Simulation summary

We ran LDA on HfGeO4 (space group P2/c) and found that its conduction-band effective mass is 0.57 m₀.